Simulation summary

DFT-PBEsol gives a neutral In vacancy (next to 2 As and 2 P) in In3Ga5P5As3 (Pmm2) (32-atom cell, from the pure elements) a formation energy E$_f$ of 2.08 eV.
WC gives a neutral Cu-on-Co antisite in CoCuAl6 (Pmmm) (32-atom cell, from the pure elements) (remark: doubtful: it includes the strain energy of another functional's geometry) a formation energy E$_f$ of 0.72 eV.
DFT-HSE06 predicts that a neutral Ti-on-Rh antisite in Ti2CrRh (P4/mmm) (32-atom cell, from the pure elements) (remark: doubtful: it includes the strain energy of another functional's geometry) has a formation energy E$_f$ of 2.69 eV.
PET-OMat-S (machine-learned potential) predicts that a neutral Ca-site vacancy in Cu$_2$CaSr$_2$ (#127) (30-atom cell, from the pure elements) has a formation energy E$_f$ of 0.57 eV.
DFT-PBEsol predicts that a neutral C interstitial in IrCu3 (P63/mmc) (24-atom cell, Cu-rich) has a formation energy E$_f$ of 0.66 eV.
DFT-r2SCAN predicts that a neutral Mn-on-Au antisite (14-fold site) in Mn2Au3 (Fmmm) (30-atom cell, Mn-rich) (remark: doubtful: it includes the strain energy of another functional's geometry) has a formation energy E$_f$ of -0.17 eV.
PET-OMat-S (machine-learned potential) gives neutral antisite Rh on the Ir sublattice in Sn$_2$RhIrMg$_4$ (#187) (32-atom cell, from the pure elements) a formation energy E$_f$ of -0.17 eV.
r2SCAN+D3(BJ) gives a neutral S-site vacancy (site 1 of 2) in VS$_2$N$_3$Br$_2$ (#2) (32-atom cell, from the pure elements) (remark: doubtful) a formation energy E$_f$ of -0.30 eV.